Calculated properties

At the r2SCAN ΔSCF on r2SCAN+rVV10 geometries level, a surface Cu atom (bonded to 9 Cu, and to Mo of the adsorbate; 0.1 Å above the adsorbate-free surface's top heavy atom) beside the adsorbed product of the step MoO2Cl* → MoO2* + Cl* (earlier: MoO2Cl2 dissociates at its bond to Cl) on bare Cu(111) slab (coverage 1.14 per nm²) (remark: its lab check passed, but had no case like this; the product may have lower forms) shows a binding energy of the Cu 2p3/2 photoemission line (zero at the Fermi level, calibrated using one measured line) of 932.57 eV, a Cu 2p3/2 binding energy shift relative to the substrate peak of -0.23 eV, a Cu 2p3/2 initial-state shift vs. the substrate line of -0.39 eV and a final-state component of the Cu 2p3/2 CLS (referenced to the substrate line) of 0.16 eV.